DFT results

r²SCAN gives YZr4Ru5 [R-3m] a net magnetic moment of 0.00 μB/atom.

r²SCAN gives orthorhombic HfPtGe (hafnium platinum germanide) [Pnma] a theoretical band gap of 0.00 eV.

the study of doping limits (r2SCAN, against HSE06's band edges) predicts that orthorhombic In2TiO5 (indium titanium oxide) [Pnma] has a n-type doping limit below the conduction-band bottom of -0.68 eV and a p-type doping limit above the valence-band top of 1.66 eV.

r2SCAN+rVV10 predicts that the (001) facet of tetragonal Sc2 Se1 Si1 [I41/amd] has a surface energy of 0.93 J/m2.